EuInSbBi in P6/mmm, No. 191
functional: PBE+U
E_f: -0.4 eV per atom

Cd3MnS2Se2 in R-3m
functional: PBEsol
E_f: -0.4 eV per atom

TiSiSe in P4/nmm, No. 129
functional: r2SCAN
remark: doubtful: it relaxed to a cell whose proportions differ from the given one's by over 8%
E_f: -0.9 eV per atom

Sr₃MoO₆ in C2/m, No. 12
functional: revTPSS
remark: doubtful: it includes the strain energy of another functional's geometry
E_f: -2.6 eV per atom

Ta₂CoAl₃ in P6₃/mmc, No. 194
functional: mBEEF
E_f: -0.4 eV per atom

CdS (cadmium monosulfide) in P4₂/mnm, No. 136
functional: PET-OMAD-S+D3(BJ) (machine-learned potential)
E_f: -0.6 eV per atom
measured: CdS (hexagonal, P63mc): formation enthalpy -161.9 kJ/mol, or -0.839 eV/atom

Ca₂PbO₄ (dicalcium lead tetraoxide) in I4/mmm, No. 139
functional: HSE06
E_f: -1.9 eV per atom

BaTaP₂ in R3̄m, No. 166
functional: PBEsol
E_f: -0.8 eV per atom